Calculated properties

transition-state theory on HSE06-D3(BJ)//r²SCAN+rVV10 run on amorphous SiO₂ surface with an OH density of 4.1 nm⁻², reaction O-H* + Ru(tmm)(CO)3 → O-Ru(CO)3(tmm·H)* (Ru(tmm)(CO)3 = tricarbonyl(trimethylenemethane)ruthenium) at a full inhibitor layer of HCOOH (bound by HCOOH + OH* → CHO2* + H2O; 4.1 per nm²), less one molecule per cell,, 1.45 nm² supercell, gas pressure 10 Pa (remark: not checked against measurements; one patch of a glass that a learned potential made; the slab has a lower form; with estimated vibrations) finished: kB T² d ln k/dT for the reaction from the adsorbed state at 250 °C = 1.31 eV, log10[k(250 °C)/s⁻¹] for the adsorbed precursor state reacting = -0.7, lg(k_rev/s⁻¹), T = 250 °C = 6.3, log10 of the forward rate per site in s⁻¹ at 250 °C, ignoring the reverse reaction = -9.5
transition-state theory on r²SCAN+rVV10 run on amorphous HfO₂ surface with an OH density of 6.7 nm⁻², reaction Hf(NEtMe)4 → HfC12H32N4(H)* (in which the surface's O-H bond parts, with what it took from the surface in brackets; Hf(NEtMe)4 = tetrakis(ethylmethylamido)hafnium) at a full inhibitor layer of butanethiol (bound by BuSH + OH* → C4H9S* + H2O; 3.3 per nm²), 1.19 nm² supercell, gas pressure 10 Pa (remark: not checked against measurements; from a constrained structure, not a true saddle; one patch of a glass that a learned potential made; the top may be a constrained point on the way into the layer; with estimated vibrations) finished: kB T² d ln k/dT for the reaction from the adsorbed state at 250 °C = 0.48 eV, lg(A/s⁻¹) for the forward reaction of the adsorbed reactant, T = 250 °C = 9.4, log10[k(250 °C)/s⁻¹] for the adsorbed precursor state reacting = 4.8, lg(k_rev/s⁻¹), T = 250 °C = 1.6, log10 of the forward rate per site in s⁻¹ at 250 °C, ignoring the reverse reaction = -4.5
transition-state theory on rev-vdW-DF2//r²SCAN+rVV10 run on TiN(111) + 1 ML O (next-layer N sites) + 1/3 ML H (on O), reaction OH* + BuPO3H2 → O2P(OH)Bu* + H2O (BuPO3H2 = butylphosphonic acid), 0.93 nm² supercell, gas pressure 10 Pa (remark: this method missed its lab check on sticking probabilities; from a constrained structure, not a true saddle; with estimated vibrations) finished: kB T² d ln k/dT for the reaction from the adsorbed state at 250 °C = 2.51 eV, log10[k(250 °C)/s⁻¹] for the adsorbed precursor state reacting = -12.9, log10 of the reaction probability at 250 °C = -18.3
transition-state theory on rev-vdW-DF2//r²SCAN+rVV10 run on amorphous Si₃N₄ with surface densities of 4.3 NH₂ and 4.3 NH per nm², reaction [C5H7O2]* + HfCpCl3 → Cl* + [C5H7O2]Hf(C5H5)Cl2 (HfCpCl3 = trichloro(cyclopentadienyl)hafnium) at a full inhibitor layer of acetylacetone (enol) (bound by Hacac + NH2* → C5H7O2* + NH3; 3.4 per nm²), 1.16 nm² supercell, gas pressure 10 Pa (remark: not checked against measurements; from a constrained structure, not a true saddle; its edge-sharing tetrahedra may be unusually reactive; one patch of a glass that a learned potential made; the slab has a lower form; with estimated vibrations) finished: kB T² d ln k/dT for the reaction from the adsorbed state at 250 °C = 4.40 eV, log10[k(250 °C)/s⁻¹] for the adsorbed precursor state reacting = -29.3, log10 of the reaction probability at 250 °C = -40.6
transition-state theory on optB88-vdW//r²SCAN+rVV10 run on clean W(110), reaction HfCl4 → HfCl3* + Cl* at a full inhibitor layer of trichloro(propyl)silane (bound by Si(nPr)Cl3 → SiC3H7* + 3 Cl*; 1.3 per nm²), less one molecule per cell,, 1.48 nm² supercell, gas pressure 10 Pa (remark: not checked against measurements; with estimated vibrations) finished: kB T² d ln k/dT for the reaction from the adsorbed state at 250 °C = 0.36 eV, log10[k(250 °C)/s⁻¹] for the adsorbed precursor state reacting = 9.6, lg(k_rev/s⁻¹), T = 250 °C = 9.8, log10 of the forward rate per site in s⁻¹ at 250 °C, ignoring the reverse reaction = 4.1
transition-state theory on optB88-vdW//r²SCAN+rVV10 run on clean Cu(111), reaction RuCp2 → C10H9Ru* + H* (by C-H scission; RuCp2 = bis(cyclopentadienyl)ruthenium) at a full inhibitor layer of butylphosphonic acid (bound by BuPO3H2 → PC4H10O3* + ½ H2; 5.4 per nm²), less one molecule per cell,, 1.48 nm² supercell, gas pressure 10 Pa (remark: not checked against measurements; a higher saddle may lie on the way; an unconfirmed saddle; the inhibitors move aside, over an unknown barrier; the reference layer relaxed to a lower form; with estimated vibrations) finished: kB T² d ln k/dT for the reaction from the adsorbed state at 250 °C = 3.87 eV, log10[k(250 °C)/s⁻¹] for the adsorbed precursor state reacting = -24.6, lg(k_rev/s⁻¹), T = 250 °C = 8.1, log10 of the reaction probability at 250 °C = -35.9
transition-state theory on rev-vdW-DF2//r²SCAN+rVV10 run on bare Mo(110), reaction BuCN → C5H8N* + H* (by C-H scission; BuCN = pentanenitrile), 1.12 nm² cell, gas at 10 Pa (remark: this method missed its lab check on sticking probabilities) finished: kB T² d ln k/dT for the reaction from the adsorbed state at 250 °C = 0.62 eV, log10[k(250 °C)/s⁻¹] for the adsorbed precursor state reacting = 6.2, lg(k_rev/s⁻¹), T = 250 °C = 5.3, log10 of the reaction probability at 250 °C = 0.0
transition-state theory on optB88-vdW//r²SCAN+rVV10 run on bare Ru(0001), reaction [S]* + HfCp(NMe2)3 → NMe2* + [S]Hf(C5H5)(NMe2)2* (HfCp(NMe2)3 = (cyclopentadienyl)tris(dimethylamido)hafnium) at a full inhibitor layer of benzenethiol (bound by PhSH → C6H5* + S* + ½ H2; 1.9 per nm²), 1.57 nm² cell, gas at 10 Pa (remark: not checked against measurements; from a constrained structure, not a true saddle; with estimated vibrations) finished: kB T² d ln k/dT for the reaction from the adsorbed state at 250 °C = 1.56 eV, log10[k(250 °C)/s⁻¹] for the adsorbed precursor state reacting = -6.7, lg(k_rev/s⁻¹), T = 250 °C = 2.0, log10 of the forward rate per site in s⁻¹ at 250 °C, ignoring the reverse reaction = -12.6
transition-state theory on HSE06-D3(BJ)//r²SCAN+rVV10 run on amorphous Al₂O₃ surface with an OH density of 7.2 nm⁻², reaction [C2F3O2]* + Mo(CO)6 → [C2F3O2]Mo(CO)5* + CO at a full inhibitor layer of CF3COOH (bound by CF3COOH + OH* → C2O2F3* + H2O; 3.6 per nm²), 1.11 nm² supercell, gas pressure 10 Pa (remark: not checked against measurements; an unconfirmed saddle; one patch of a glass that a learned potential made; the slab has a lower form; with estimated vibrations) finished: kB T² d ln k/dT for the reaction from the adsorbed state at 250 °C = 1.64 eV, log10[k(250 °C)/s⁻¹] for the adsorbed precursor state reacting = -3.0, lg(k_rev/s⁻¹), T = 250 °C = 8.7, log10 of the reaction probability at 250 °C = -15.4
transition-state theory on optB88-vdW//r²SCAN+rVV10 run on bare Pt(111), reaction Mo(MeCp)(CO)2(NO) → Mo(MeCp)(CO)(NO)* + CO* (Mo(MeCp)(CO)2(NO) = dicarbonyl(methylcyclopentadienyl)(nitrosyl)molybdenum), 1.07 nm² cell, gas at 10 Pa (remark: r2SCAN+rVV10 missed its lab check on sticking probabilities; a lower path may exist; its electronic state is in doubt; with estimated vibrations) finished: kB T² d ln k/dT for the reaction from the adsorbed state at 250 °C = 0.26 eV, log10[k(250 °C)/s⁻¹] for the adsorbed precursor state reacting = 10.5, lg(k_rev/s⁻¹), T = 250 °C = 1.6, log10 of the reaction probability at 250 °C = 0.0
transition-state theory on optB88-vdW//r²SCAN+rVV10 run on bare Co(0001), reaction CoCp2 → C10H9Co* + H* (by C-H scission; CoCp2 = bis(cyclopentadienyl)cobalt) at a full inhibitor layer of aniline (bound by aniline → C6H6N* + ½ H2; 2.0 per nm²), 1.47 nm² cell, gas at 10 Pa (remark: not checked against measurements; an unconfirmed saddle; its electronic state is in doubt; the inhibitors move aside, over an unknown barrier; with estimated vibrations) finished: kB T² d ln k/dT for the reaction from the adsorbed state at 250 °C = 0.93 eV, log10[k(250 °C)/s⁻¹] for the adsorbed precursor state reacting = 2.2, lg(k_rev/s⁻¹), T = 250 °C = -0.3
transition-state theory on optB88-vdW//r²SCAN+rVV10 run on Mo native oxide, modeled as a-MoO₃ with 4.1 OH/nm², reaction O-H* + Hf(NMe2)4 → O-Hf(NMe2)3* + HNMe2 (Hf(NMe2)4 = tetrakis(dimethylamido)hafnium) at a full inhibitor layer of (dimethylamino)trimethylsilane (bound by SiMe3(NMe2) + H* → SiC3H9* + C2H7N; 2.7 per nm²), 1.46 nm² supercell, gas pressure 10 Pa (remark: not checked against measurements; a surface atom is drawn up, over an unknown barrier; from a constrained structure, not a true saddle; may be too low, as electrons probably enter the slab's coarsely sampled conduction band; one patch of a glass that a learned potential made; the top may be a constrained point on the way into the layer; with estimated vibrations) finished: kB T² d ln k/dT for the reaction from the adsorbed state at 250 °C = 0.85 eV, log10[k(250 °C)/s⁻¹] for the adsorbed precursor state reacting = 3.6, lg(k_rev/s⁻¹), T = 250 °C = -1.0, log10 of the reaction probability at 250 °C = -6.3
transition-state theory on HSE06-D3(BJ)//r²SCAN+rVV10 run on Cu₂O(100) with 5.6 bridging OH per 100 Å² (model for the native oxide on copper), reaction O-H* + Ru(PhEt)(Et-chd) → O-Ru(PhEt)(Et-chd·H)* (Ru(PhEt)(Et-chd) = (1-ethyl-1,4-cyclohexadiene)(ethylbenzene)ruthenium), 1.43 nm² supercell, gas pressure 10 Pa (remark: r2SCAN+rVV10 missed its lab check on sticking probabilities; a lower path may exist; crowded by its periodic images) finished: kB T² d ln k/dT for the reaction from the adsorbed state at 250 °C = 2.01 eV, log10[k(250 °C)/s⁻¹] for the adsorbed precursor state reacting = -6.8, log10 of the forward rate per site in s⁻¹ at 250 °C, ignoring the reverse reaction = -9.4